compound & space group & method & E_f [eV/atom] \\
\hline
tetragonal Sc2HfGe2 (scandium hafnium germanide) & P4/mbm & r2SCAN & -0.77 \\